DFT results

In on Si's site with added H near the interface of pseudomorphic Si0.75Ge0.25 on Si(001), 3.4 Å into the Si from interface 1; HSE06 hybrid DFT (remark: one site in one model; the passivant doesn't stay bonded at the defect); net spin magnetic moment in charge state -2 0.00 μ_B
interstitial W in 42% H a-SiC:H, 0 charge state, average over supercells; r2SCAN meta-GGA (remark: the glass is a bond-switching model; an electronic state is unsure; a saddle is unconfirmed); net spin moment at the transition state of migration 0.7 μ_B; NN distance of W (migration transition state, TS) 1.68 Å; network deformation energy of the glass in the activated state of the diffusion hop 14.40 eV
missing O atom with H added, near the boundary of amorphous HfO2 on amorphous InGaZnO4, d_int = 2.0 Å (in a-InGaZnO4, from interface #2); HSE06 hybrid DFT (remark: one site in one model; the passivant doesn't stay bonded at the defect; its depth differs with its charge); net spin magnetic moment in charge state +2 1 μ_B; nearest-neighbour distance of the H atom (H–O), q = +2 0.987 Å; IAO-based partial atomic charge on H at total charge +2 0.38 e; maximum on-site spin moment from Hirshfeld partitioning, on In, charge state +2 0.35 μ_B
V_Si near the SiO2/4H-SiC(1-100) interface, at a depth of 3.7 Å in the 4H-SiC from interface 1, site bound to 4 C; HSE06 hybrid DFT (remark: one site in one model); net spin magnetic moment in charge state -3 1 μ_B; shortest C-C distance across the vacancy in charge state -3 3.36 Å; maximum on-site spin moment from Hirshfeld partitioning, on C, charge state -3 0.55 μ_B
interfacial In dangling bond backed by two P and one O, with F added, in HfO2 on In-terminated InP(001), 1.0 Å from interface 2 on the InP side, bottom cation-terminated InP(001) surface in contact with HfO2; HSE06 hybrid DFT (remark: one site in one model; the passivant also bonds to other atoms; its depth differs with its charge); net spin magnetic moment in charge state +1 1 μ_B; nearest-neighbour distance of the F atom (F–Hf), q = +1 2.172 Å; IAO-based partial atomic charge on F at total charge +1 -0.55 e; maximum on-site spin moment from Hirshfeld partitioning, on P, charge state +1 0.27 μ_B
N_O defect near the interface between amorphous Al2O3 and the amorphous InGaZn4O7 beneath it, site in the amorphous InGaZn4O7 film, 2.2 Å off interface 1, CN = 4 (Zn); HSE06 hybrid DFT (remark: one site in one model); net spin magnetic moment in charge state +4 1 μ_B; nearest-neighbour distance of the N atom (N–O), q = +4 1.326 Å; IAO-based partial atomic charge on N at total charge +4 -0.03 e; maximum on-site spin moment from Hirshfeld partitioning, on N, charge state +4 0.56 μ_B
an O vacancy with added N near the interface of amorphous Al2O3 on bixbyite In2O3(001), 4.7 Å into the bixbyite In2O3 from interface 1; HSE06 hybrid DFT (remark: one site in one model; the passivant doesn't stay bonded at the defect); net spin magnetic moment in charge state +5 0.00 μ_B; nearest-neighbour distance of the N atom (N–O), q = +5 1.214 Å; IAO-based partial atomic charge on N at total charge +5 0.37 e
a Si vacancy near the interface of HfSiO4 on Si(001), 3.1 Å into the Si from interface 1, the upper (001) face of Si against HfSiO4, at a site bonded to 4 Si; HSE06 hybrid DFT (remark: one site in one model; the defect moves or rebonds away from this site); net spin magnetic moment in charge state 0 0.00 μ_B; shortest Si-Si distance across the vacancy in charge state 0 2.37 Å
O vacancy plus N close to the interface between amorphous HfO2 and a MoS2 monolayer, d_int = 1.1 Å (in a-HfO2, from interface #1); HSE06+D3(BJ) (remark: one site in one model); net spin magnetic moment in charge state -1 0.00 μ_B; nearest-neighbour distance of the N atom (N–S), q = -1 1.662 Å; IAO-based partial atomic charge on N at total charge -1 -0.97 e
O-for-N substitution at a threefold N bonded to two Si and one Ga, close to the interface between Si3N4 and the polar faces of Al0.25Ga0.75N, within amorphous Si3N4, 1.3 Å from interface 1 (Al0.25Ga0.75N (0001), metal face, against Si3N4); HSE06 hybrid DFT (remark: one site in one model); net spin magnetic moment in charge state 0 0.00 μ_B; nearest-neighbour distance of the O atom (O–Si), q = 0 1.674 Å; IAO-based partial atomic charge on O at total charge 0 -0.84 e
As dangling bond (back-bonded to two Ga and one In) with added Cl near the Al2O3/In0.5Ga0.5As(110) interface, depth 0.6 Å in In0.5Ga0.5As from interface 1, upper In0.5Ga0.5As(110)/Al2O3 interface; HSE06 hybrid DFT (remark: one site in one model; the passivant doesn't stay bonded at the defect; the defect moves or rebonds away from this site); net spin magnetic moment in charge state 0 0.00 μ_B; nearest-neighbour distance of the Cl atom (Cl–Al), q = 0 2.256 Å; IAO-based partial atomic charge on Cl at total charge 0 -0.23 e
interstitial Zr inside the layer in free-standing monolayer ZrNCl (β); HSE06 hybrid DFT (remark: the same atoms are lower as another defect; such sites, shapes and spins missed their lab check); M_tot (spin only, q = +2) 2 μ_B; M_tot (spin only, q = +1) 1 μ_B; M_tot (spin only, q = 0) 0.0 μ_B
In_Hf defect near the interface between amorphous HfO2 and the amorphous InGa3Zn2O8 beneath it, site in the amorphous HfO2 film, 1.5 Å off interface 1, CN = 5 (O); HSE06 hybrid DFT (remark: one site in one model); net spin magnetic moment in charge state 0 1 μ_B; nearest-neighbour distance of the In atom (In–O), q = 0 2.050 Å; IAO-based partial atomic charge on In at total charge 0 1.21 e; maximum on-site spin moment from Hirshfeld partitioning, on O, charge state 0 0.59 μ_B
nitrogen vacancy with an added oxygen atom near the interface of HfO2 deposited on GaN(0001), Ga-face GaN(0001)/HfO2, interface no. 1, 1.5 Å on the GaN side; HSE06 hybrid DFT (remark: one site in one model); net spin magnetic moment in charge state 0 1 μ_B; nearest-neighbour distance of the O atom (O–Ga), q = 0 1.963 Å; IAO-based partial atomic charge on O at total charge 0 -0.72 e; maximum on-site spin moment from Hirshfeld partitioning, on Ga, charge state 0 0.23 μ_B
near-interface Pt–H complex (Pt on the Si site) in Si4O5N2/Si(001), distance from interface 1 into the Si: 3.4 Å; HSE06 hybrid DFT (remark: one site in one model); net spin magnetic moment in charge state 0 1 μ_B; maximum on-site spin moment from Hirshfeld partitioning, on Pt, charge state 0 0.23 μ_B
N on O's site with added H near the interface of amorphous SiO2 on β-Ga2O3(-201), 3.1 Å from interface 1 on the β-Ga2O3 side; HSE06 hybrid DFT (remark: one site in one model; the passivant doesn't stay bonded at the defect); net spin magnetic moment in charge state +2 0.00 μ_B
O vacancy with added NH near the interface of SiO2 on Si0.5Ge0.5(001) strained to Si, 0.3 Å from interface 1 on the Si0.5Ge0.5 side; HSE06 hybrid DFT (remark: one site in one model; the passivant doesn't stay bonded at the defect; its rebonding leaves an atom further out short of a bond); net spin magnetic moment in charge state -2 0.00 μ_B
a-La2O3/a-SiO2 interface with a nearby oxygen vacancy, site in the amorphous La2O3 film, 2.4 Å off interface 1, CN = 3 (La); HSE06 hybrid DFT (remark: one site in one model); net spin magnetic moment in charge state +2 0.00 μ_B; shortest La-La distance across the vacancy in charge state +2 4.44 Å
N_O + H near the interface of amorphous HfO2 on amorphous In2O3, d_int = 2.3 Å (in a-In2O3, from interface #1); HSE06 hybrid DFT (remark: one site in one model; the passivant doesn't stay bonded at the defect; its depth differs with its charge); net spin magnetic moment in charge state +1 1 μ_B; maximum on-site spin moment from Hirshfeld partitioning, on N, charge state +1 0.80 μ_B
V_Ge near the SiO2/Si0.25Ge0.75(001) interface (Si0.25Ge0.75 strain-relaxed), 4.7 Å from interface 2 on the Si0.25Ge0.75 side, at a site with 3 Ge and 1 Si nearest neighbours; HSE06 hybrid DFT (remark: one site in one model); net spin magnetic moment in charge state -3 1 μ_B; shortest Ge-Ge distance across the vacancy in charge state -3 3.24 Å; maximum on-site spin moment from Hirshfeld partitioning, on Ge, charge state -3 0.31 μ_B
Si monovacancy near the interface between HfO2 and Si(001), 0.3 Å into the Si from interface 2, the lower (001) face of Si against HfO2, at a site bonded to 2 O + 2 Si; HSE06 hybrid DFT (remark: one site in one model; the defect moves or rebonds away from this site); net spin magnetic moment in charge state +1 1 μ_B; minimum O-Si distance across the vacancy (q = +1) 1.77 Å; maximum on-site spin moment from Hirshfeld partitioning, on Si, charge state +1 0.53 μ_B
one N2 molecule on free-standing pristine graphene, physisorbed configuration; r2SCAN+rVV10; net spin magnetisation 0.00 μ_B
Ga on As's site near the interface of Al2O3 on As-terminated GaAs(001), 1.5 Å into the GaAs from interface 2, the lower As-terminated (001) face of GaAs against Al2O3, at a site bonded to 1 Al + 1 As + 2 Ga; HSE06 hybrid DFT (remark: one site in one model); net spin magnetic moment in charge state -1 1 μ_B; nearest-neighbour distance of the Ga atom (Ga–Al), q = -1 2.508 Å; IAO-based partial atomic charge on Ga at total charge -1 -0.24 e; maximum on-site spin moment from Hirshfeld partitioning, on Ga, charge state -1 0.24 μ_B
In_Al defect near the interface between amorphous Al2O3 and the amorphous InGa3Zn2O8 beneath it, site in the amorphous Al2O3 film, 2.3 Å off interface 2, CN = 4 (O); HSE06 hybrid DFT (remark: one site in one model); net spin magnetic moment in charge state +1 1 μ_B; nearest-neighbour distance of the In atom (In–O), q = +1 2.002 Å; IAO-based partial atomic charge on In at total charge +1 1.32 e; maximum on-site spin moment from Hirshfeld partitioning, on O, charge state +1 0.55 μ_B
fluorine interstitial near the heterointerface of an amorphous HfO2 film on amorphous InGaZn4O7, host a-HfO2, depth from interface 1: 4.6 Å, bonded neighbors: 2 Hf at q = +1, 3 Hf at q = -1; HSE06 hybrid DFT (remark: one site in one model); net spin magnetic moment in charge state -1 0.00 μ_B; nearest-neighbour distance of the F atom (F–Hf), q = -1 2.186 Å; IAO-based partial atomic charge on F at total charge -1 -0.51 e
regular Ge-Ge bond with added 2 F near the interface of nitrided GeO2 on Ge(001), distance from interface 2 into the Ge: 1.1 Å; HSE06 hybrid DFT (remark: one site in one model); net spin magnetic moment in charge state +2 0.00 μ_B
an O vacancy with 2 N in place of 2 O beside it near the interface of amorphous Al2O3 on monolayer MoS2, 1.5 Å into the amorphous Al2O3 from interface 1; HSE06+D3(BJ) (remark: one site in one model); net spin magnetic moment in charge state +1 1 μ_B; maximum on-site spin moment from Hirshfeld partitioning, on N, charge state +1 0.77 μ_B
missing O atom with H added, near the boundary of amorphous ZrO2 on amorphous Al2O3, d_int = 5.2 Å (in a-Al2O3, from interface #1); HSE06 hybrid DFT (remark: one site in one model; the passivant doesn't stay bonded at the defect; its depth differs with its charge); net spin magnetic moment in charge state +3 0.00 μ_B; nearest-neighbour distance of the H atom (H–O), q = +3 1.024 Å; IAO-based partial atomic charge on H at total charge +3 0.39 e
Ga vacancy near the interface of a SiO2 layer on a GaN(1-100) substrate, 6.3 Å from the interface 1 plane, in GaN, coordinated to 4 N; HSE06 hybrid DFT (remark: one site in one model); net spin magnetic moment in charge state -2 1 μ_B; shortest N-N distance across the vacancy in charge state -2 3.45 Å; maximum on-site spin moment from Hirshfeld partitioning, on N, charge state -2 0.75 μ_B
one H atom on free-standing monolayer h-BN, Stone–Wales defected, landing site on approach from the upper side, the relaxed defect's two faces being inequivalent; rev-vdW-DF2 on r2SCAN+rVV10 geometries (remark: the atom heals the defect); net spin magnetisation 1 μ_B
single O2 molecule on freestanding single-layer 1H-MoS2 with a one-ring pore removing three Mo and three S columns, dissociative adsorption, chemisorbed; rev-vdW-DF2 on r2SCAN+rVV10 geometries (remark: one such state, which may not be the lowest); net spin magnetisation 2 μ_B
near-interfacial H_i defect in the a-HfO2/single-layer WSe2 heterostructure, site in a-HfO2 at 5.6 Å from interface no. 2, bound to 1 O in the +1 state and to 3 Hf in the -1 state; HSE06+D3(BJ) (remark: one site in one model); net spin magnetic moment in charge state 0 1 μ_B; nearest-neighbour distance of the H atom (H–Hf), q = 0 2.370 Å; IAO-based partial atomic charge on H at total charge 0 0.02 e; maximum on-site spin moment from Hirshfeld partitioning, on H, charge state 0 0.52 μ_B